Computed values

* amorphous InGaZnO4 of low density (4.75 g/cm³), In atom (with a share of the trapped electrons; neighbours O at 2.12, 2.18 and 2.18 Å; nearest metal Zn at 2.49 Å; 4.74 Å from the defect) at interstitial H (charge -1; as a hydroxyl; nearest metals Zn at 2.4 Å, In at 2.7 Å, In at 2.8 Å, Zn at 2.9 Å and In at 2.9 Å): r2SCAN ΔSCF (remark: not checked against measurements; a learned potential made the glass; metals trap two of the electrons, and in HSE06 such forms are almost never as stable as charge +1; includes a lasting rearrangement of the glass; without the cell's charged background, about 0.2 eV higher per unit of positive charge) core-level In 3d binding-energy shift (relative to its element's mean in the defect-free film) -0.39 eV